DFT results

Task: estimate the DFT-r2SCAN result for Mg2CdAs2 [P3m1].
Answer: mean Bader basin volume (Mg) 6.8 Å³, mean Bader basin volume (Cd) 21.9 Å³ and mean Bader basin volume (As) 36.5 Å³

Task: estimate the DFT-r2SCAN result for Sc2Pt2Al3Si [Cm].
Answer: mean Bader basin volume (Sc) 11.3 Å³, mean Bader basin volume (Pt) 31.6 Å³, mean Bader basin volume (Al) 10.0 Å³ and mean Bader basin volume (Si) 18.2 Å³

Task: estimate the DFT-r2SCAN result for LiLaPH [P4/nmm].
Answer: mean Bader basin volume (Li) 3.5 Å³, mean Bader basin volume (La) 21.4 Å³, mean Bader basin volume (P) 33.9 Å³ and mean Bader basin volume (H) 8.9 Å³

Q: What does r2SCAN+rVV10 give for Ba3Nb2S7 [I4/mmm]?
A: The mean Bader basin volume (Ba) is 26.4 Å³, the mean Bader basin volume (Nb) is 12.1 Å³ and the mean Bader basin volume (S) is 27.4 Å³.

Task: estimate the DFT-r2SCAN result for Ag3ZnSn [P2_1/m].
Answer: mean Bader basin volume (Ag) 18.7 Å³, mean Bader basin volume (Zn) 14.4 Å³ and mean Bader basin volume (Sn) 23.3 Å³

Task: estimate the DFT-r2SCAN result for CsBrF2 [R-3m].
Answer: mean Bader basin volume (Cs) 37.8 Å³, mean Bader basin volume (Br) 36.8 Å³ and mean Bader basin volume (F) 16.5 Å³

Task: estimate the DFT-r2SCAN result for CoRh6Pt [C2/m].
Answer: mean Bader basin volume (Co) 10.2 Å³, mean Bader basin volume (Rh) 13.9 Å³ and mean Bader basin volume (Pt) 15.8 Å³

Q: What does DFT-r2SCAN give for CaBi6O4(PO4)4 [P-1]?
A: The mean Bader basin volume (Ca) is 11.9 Å³, the mean Bader basin volume (Bi) is 18.1 Å³, the mean Bader basin volume (P) is 2.8 Å³ and the mean Bader basin volume (O) is 14.4 Å³.